[hybrid DFT (HSE06)] HfO2, tetragonal, S.G. P42/nmc, 50% of cation sites occupied by Zr, fully relaxed, single Hf16Zr16O64 SQS (remark: the same calculation in r2SCAN+rVV10 missed its lab check; functionals disagree widely): orientationally averaged static dielectric constant, clamped cell = 63.0, smallest principal static relative permittivity, strain-clamped = 17.8, intermediate principal value of the clamped static dielectric tensor = 85.3, maximum principal value of the clamped static dielectric tensor (constant strain) = 85.9
[DFT (r2SCAN)] Sr-doped monoclinic Hf0.5Zr0.5O2 (P21/c) with Sr on 3.12% of cation sites and charge-compensating vacancies on 1.56% of O sites, Zr16Hf15SrO63 SQS supercell, one configuration, matched to the polar phase's (111) plane at 0% biaxial strain, own lowest-energy orientation (remark: not checked against measurements; the monoclinic phase is strongly distorted): orientationally averaged static dielectric constant, clamped cell = 27.3, clamped static ε_⊥, with the long axis at approx. 55° and the twofold axis at approx. 55° to the film normal and the normal within its acute angle = 22.7, average high-frequency dielectric constant ε_∞ = 4.64, smallest principal static relative permittivity, strain-clamped = 16.9, intermediate principal value of the clamped static dielectric tensor = 24.7, maximum principal value of the clamped static dielectric tensor (constant strain) = 40.4
[DFT (r2SCAN)] m-phase ZrO2 (P21/c) with a silicon content of 6.25% of all cations, Zr30Si2O64 SQS supercell, one configuration, matched to the polar phase's (001) plane at +2% biaxial strain, own lowest-energy orientation (remark: not checked against measurements): orientationally averaged static dielectric constant, clamped cell = 19.5, ε_zz(0) at fixed strain, z along the film normal, long and twofold axes perpendicular to z = 21.5, average high-frequency dielectric constant ε_∞ = 4.74, smallest principal static relative permittivity, strain-clamped = 16.7, intermediate principal value of the clamped static dielectric tensor = 20.0, maximum principal value of the clamped static dielectric tensor (constant strain) = 21.7
[DFT (LDA)] tetragonal (P42/nmc) HfO2 with N on 3.12% of the anion sites and compensating vacancies on 1.56% of the O sites, stress-free, Hf32O61N2 cell (remark: the same calculation in r2SCAN+rVV10 missed its lab check; linear only in small fields): orientationally averaged static dielectric constant, clamped cell = 48.6, smallest principal static relative permittivity, strain-clamped = 19.7, intermediate principal value of the clamped static dielectric tensor = 59.5, maximum principal value of the clamped static dielectric tensor (constant strain) = 66.7